Calculated properties

Co2NiAl intermetallic (P4/mmm)
functional: PBEsol
remark: without LO-TO splitting
highest zone-center phonon frequency: 357 cm⁻¹

Ta3C2P (P63/mmc)
functional: N12
density of states within about 0.4 eV of the Fermi level: 0.351 states/eV per atom

Y4Au3Li intermetallic (P4/mmm), -1.2% biaxial strain in the (001) plane
functional: r²SCAN
remark: without LO-TO splitting
highest zone-center phonon frequency: 328 cm⁻¹

tungsten titanium carbide W4TiC5 (Amm2)
functional: r2SCAN+SOC
formation energy: -0.17 eV per atom